First-principles data

When cubic In4AsN3 in P-43m is calculated with LDA, the calculated electronic gap between occupied and empty levels is 0.000 eV.

When Au_Mg (next to 3 S and 1 Se) in trigonal Mg3S2Se in P3m1 (1 out of 12) is calculated with BLYP, the calculated electronic gap between occupied and empty levels is 0.000 eV.

We ran PBEsol on V_In^× (site 1 of 3) in trigonal AlGa2In3N6 in P3m1 (36-site supercell) and found that its calculated electronic gap between occupied and empty levels is 0.000 eV.

When V_Te^× (site 4 of 4) in monoclinic ordered Sn0.2Ge0.8Se0.2Te0.8 in Cm (30-site supercell) is calculated with PBEsol, the calculated electronic gap between occupied and empty levels is 0.000 eV.

When Ga7FeSe8 in Cm (middle pair) is calculated with MS2 (remark: doubtful: the moment doesn't fit the electron count, so bands are partly filled on this k-mesh), the calculated electronic gap between occupied and empty levels is 0.000 eV.

When Sb substituting for Te (site 3 of 3) in Te5Se in P2 (1 in 20) is calculated with PBE+D3(BJ), the calculated electronic gap between occupied and empty levels is 0.000 eV.

When V_P^× in trigonal Al3PAs2 in P3m1 (24-site supercell) is calculated with HSE06+D3(BJ), the calculated electronic gap between occupied and empty levels is 0.000 eV.

When V_Te^× in trigonal ordered W0.5Mo0.5S1.5Te0.5 in P3m1 (24-site supercell) is calculated with LDA, the calculated electronic gap between occupied and empty levels is 0.043 eV.

We ran r2SCAN0 on Zn substituting for Ga (site 1 of 3) in InGa3S4 in P3m1 (1 in 12) and found that its calculated electronic gap between occupied and empty levels is 0.000 eV.

When Si substituting for In (site 1 of 5) in In5AlSb6 in P1 (1 in 10) is calculated with vdW-DF2, the calculated electronic gap between occupied and empty levels is 0.000 eV.

When V_Ge^× (site 2 of 2) in 4H-Ge (72-site supercell) is calculated with PBEsol, the calculated electronic gap between occupied and empty levels is 0.000 eV.

When a neutral Sc interstitial in ScSb3Se4Te2 in Cm (30-atom cell) is calculated with optB88-vdW, the calculated electronic gap between occupied and empty levels is 0.000 eV.

When a neutral Ge vacancy (next to 3 Ge and 1 Si) in SiGe in Ama2 (32-atom cell) is calculated with GFN1-xTB (tight binding), the calculated electronic gap between occupied and empty levels is 0.000 eV.

When V_In^× in tetragonal ordered In0.25Ga0.25Al0.5N in P-42m (32-site supercell) is calculated with PBE0@PBE, the calculated electronic gap between occupied and empty levels is 1.621 eV, the net μ_spin per cell is 3 Bohr magnetons and the max. atomic spin moment ms is 0.230 Bohr magnetons.

When Ga_Sn (next to 3 Si and 1 Sn) in trigonal Sn3Ge4Si5 in P3m1 (with 11.1% gallium) is calculated with PBEsol, the calculated electronic gap between occupied and empty levels is 0.000 eV.

We ran LDA on Mo4S4SeTe3 in P3m1 and found that its calculated electronic gap between occupied and empty levels is 0.000 eV.

We ran PBEsol+U on rock-salt CdO and found that its calculated electronic gap between occupied and empty levels is 0.000 eV.

We ran rev-vdW-DF2 on hexagonal BAs in P63/mmc and found that its calculated electronic gap between occupied and empty levels is 0.000 eV.

When Ti_Y (site 3 of 4) in orthorhombic InYN2 in Imm2 (1 out of 8) is calculated with PBE, the calculated electronic gap between occupied and empty levels is 0.000 eV.

We ran PBE on Si_Sb (next to 3 Ga and 1 In) in trigonal ordered Ga0.5In0.5Sb in P3m1 (with 5.56% silicon) and found that its calculated electronic gap between occupied and empty levels is 0.000 eV.

We ran PBE+D3(BJ) on Sc_W in hexagonal ordered W0.5Mo0.5O2 in P-6m2 (1 out of 4) (remark: doubtful: the moment doesn't fit the electron count, so bands are partly filled on this k-mesh) and found that its calculated electronic gap between occupied and empty levels is 0.000 eV.

When In_Sb^× (site 1 of 6) in trigonal Al4GaInSb6 in P3m1 (36-site supercell) is calculated with PBE, the calculated electronic gap between occupied and empty levels is 0.000 eV.

We ran PBE+D3 on Sn_Ga (site 2 of 3) in triclinic Ga3TlGe4Te4 in P1 (1 out of 6) and found that its calculated electronic gap between occupied and empty levels is 0.000 eV.

When Mo_Ta (site 2 of 2) in monoclinic Ta2YLaO8 in C2 (1 out of 8) is calculated with B3LYP, the calculated electronic gap between occupied and empty levels is 2.478 eV, the net μ_spin per cell is 1 Bohr magnetons and the max. atomic spin moment ms is 0.461 Bohr magnetons.